First-principles data

With r2SCAN, we obtain for the (010) surface of SrLaMgTaO6 (Pc) a surface energy of 1.37 J/m². Calculations on the (112) surface of LiSO3Cl (C2/m) with r2SCAN yield a surface energy of 0.08 J/m². With r2SCAN, we obtain for the (211) surface of MnAu (P4/mmm) a surface energy of 1.32 J/m². With r2SCAN, we obtain for the (101) surface of Li2InAlTe4 (I-4) a surface energy of 0.36 J/m². With r2SCAN, we obtain for the (112) surface of Ni3RhZn4 (Pmmm) (no spin) a surface energy of 1.78 J/m². Calculations on the (201) surface of Ba1 K1 P1 Se4 (#62) with r2SCAN+rVV10 yield a surface energy of 0.32 J/m². With r2SCAN, we obtain for the (110) surface of Ca2 Ho1 Zn3 (#123) a surface energy of 0.89 J/m². Calculations on the (110) surface of Cd1 Mg1 S4 Zn2 (#82) with r2SCAN yield a surface energy of 0.56 J/m². Calculations on the (101) surface of Cs3 O4 Re1 (#121) with r2SCAN+rVV10 (remark: perhaps lowered by a distortion) yield a surface energy of 0.35 J/m². With r2SCAN, we obtain for the (130) surface of La3 Mg7 Tl4 (#71) a surface energy of 0.77 J/m². With r2SCAN, we obtain for the (011) surface of CsSb2S4 (P-1) a surface energy of 0.16 J/m². With r2SCAN+U, we obtain for the (210) surface of NiNb2O6 (P42/mnm) a surface energy of 1.23 J/m². With r2SCAN, we obtain for the (10-14) surface of YIn(BO3)2 (R-3) a surface energy of 0.91 J/m². With r2SCAN, we obtain for the (110) surface of Bi2 In3 K3 (#63) a surface energy of 0.21 J/m². Calculations on the (0001) surface of C3 Hf4 Sb1 (#194) with r2SCAN yield a surface energy of 1.35 J/m². Calculations on the (310) surface of O6 Sr1 Ta2 (#60) with r2SCAN yield a surface energy of 1.15 J/m². Calculations on the (103) surface of Ti2Cu (I4/mmm) with r2SCAN yield a surface energy of 2.09 J/m². With r2SCAN, we obtain for the (114) surface of Ga3 Mg3 Zn2 (#63) a surface energy of 0.79 J/m². With r2SCAN+rVV10, we obtain for the (010) surface of As2 Ca1 Sr2 (#72) a surface energy of 0.64 J/m². With r2SCAN, we obtain for the (001) surface of NaS2 (I-42d) a surface energy of 0.28 J/m². Calculations on the (0001) surface of Au2 Cd3 In1 (#156) with r2SCAN yield a surface energy of 0.44 J/m². With r2SCAN, we obtain for the (131) surface of Cd2 K3 O6 Sb1 (#12) a surface energy of 0.55 J/m². Calculations on the (001) surface of Cu1 Ge2 Hf2 (#12) with r2SCAN yield a surface energy of 1.54 J/m². Calculations on the (100) surface of S4 Si1 Zn2 (#121) with r2SCAN yield a surface energy of 0.45 J/m². With r2SCAN, we obtain for the (010) surface of orthorhombic ZnGeN2 (Pna21) a surface energy of 1.87 J/m². With r2SCAN, we obtain for the (201) surface of Sb2 Tl1 Zn2 (#108) a surface energy of 0.36 J/m². Calculations on the (110) surface of NaCrSi2O6 (C2/c) with r2SCAN+U yield a surface energy of 1.18 J/m². With r2SCAN, we obtain for the (100) surface of MgFe2Mo2O8Cl2 (C2/m) a surface energy of 0.41 J/m². With r2SCAN+rVV10, we obtain for the (001) surface of Dy4 Mg1 S7 (#12) a surface energy of 0.80 J/m². Calculations on the (001) surface of Hf3 O1 Rh1 (#63) with r2SCAN yield a surface energy of 1.80 J/m². Calculations on the (20$\bar{2}$1) surface of Au1 In1 Pr1 (#189) with r2SCAN yield a surface energy of 1.06 J/m². With r2SCAN+rVV10, we obtain for the (10-11) surface of Sc2BiSe (P-6m2) a surface energy of 1.03 J/m².